DFT results

According to r²SCAN + spin-orbit coupling, SrAg2Si2 in I4/mmm (remark: The undoped crystal's own electrons and holes change the coefficient by 10 μV/K or more up to 10²⁰ per cm³ at 300 K, up to 10²¹ at 600 K and up to 10²¹ at 900 K, and the second set's often at heavier doping and lower temperature too. Those values hang on the overlap, and on giving electrons and holes the same relaxation time. r2SCAN can close a real gap) has a undoped carriers of each sign (300 K) of 6.6e+21 per cm³, a undoped carriers of each sign (600 K) of 6.6e+21 per cm³ and a undoped carriers of each sign (900 K) of 6.6e+21 per cm³. At the HSE06 + spin-orbit coupling level, zinc-blende InAs in F-43m shows a undoped carriers of each sign (300 K) of 2.2e+15 per cm³, a undoped carriers of each sign (600 K) of 1.6e+17 per cm³ and a undoped carriers of each sign (900 K) of 9.1e+17 per cm³. At the HSE06 + spin-orbit coupling level, W7MoSe16 in P-6m2 shows a undoped carriers of each sign (900 K) of 2.7e+16 per cm³. At the r²SCAN + spin-orbit coupling level, PtSnSe4 in C2/m (remark: The undoped crystal's own electrons and holes change the coefficient by 10 μV/K or more up to 10¹⁹ per cm³ at 900 K, and the second set's often at heavier doping and lower temperature too. Those values hang on the gap, and on giving electrons and holes the same relaxation time. r2SCAN usually makes a gap too narrow. HSE06 gives these bands a gap of 0.99 eV) shows a undoped carriers of each sign (600 K) of 7.6e+16 per cm³ and a undoped carriers of each sign (900 K) of 1.8e+18 per cm³. At the HSE06 + spin-orbit coupling level, ilmenite silver bismuthate shows a undoped carriers of each sign (300 K) of 1.6e+19 per cm³, a undoped carriers of each sign (600 K) of 4.6e+19 per cm³ and a undoped carriers of each sign (900 K) of 9e+19 per cm³. According to HSE06 + spin-orbit coupling, CdZnTe2 in Cm has a undoped carriers of each sign (900 K) of 8.2e+14 per cm³. According to r²SCAN + spin-orbit coupling, BaYAgSe₂S in Cmcm has a undoped carriers of each sign (900 K) of 2.5e+15 per cm³. According to HSE06 + spin-orbit coupling, BaAuSe₃ in P2₁/m has a undoped carriers of each sign (300 K) of 2.7e+21 per cm³, a undoped carriers of each sign (600 K) of 2.7e+21 per cm³ and a undoped carriers of each sign (900 K) of 2.7e+21 per cm³.